Computed values

Calculations on the (0001) surface of 1T-chromium diselenide with r²SCAN+rVV10 yield a γ_surf of 0.3 J/m².
With r²SCAN+rVV10, we obtain for the (100) surface of YRhO3 (Pnma) (remark: about 1.1 eV less on a face of like energy) an IE (semilocal DFT) of 4.91 eV and an EA (semi-local DFT) of 3.71 eV.
Calculations on Mg3Li2Ge2Se8 (P-4) with DFT-HSE06 yield a computed bandgap energy of 2.6 eV.
Calculations on AlSBr (Pmmn) with DFT-HSE06 yield a computed bandgap energy of 2.9 eV.